{"compound": "Sc₄As₃Se", "space_group": "Cmmm", "method": "r²SCAN", "permittivity at 633 nm (ε1)": 8.9, "permittivity at 633 nm (ε2)": 8.8}